- a-InGaZnO4, Zn atom (bonded to 4 O; 3.77 Å from the defect) at an O vacancy holding one H (charge -1; as H on metal; the missing O was bonded to 1 In, 1 Ga and 1 Zn; nearest metals Ga at 1.8 Å, Zn at 2.1 Å, In at 2.6 Å, Zn at 2.7 Å and Zn at 3.3 Å): HSE06 on r²SCAN geometries (remark: such values missed their lab check; a learned potential made the glass; it may ionize in a larger cell; metals trap two of the electrons, and in HSE06 such forms are almost never as stable as charge +1; includes a lasting rearrangement of the glass; the sign means little, as η is near 1) quadrupole coupling C_Q of ⁶⁷Zn -16.5 MHz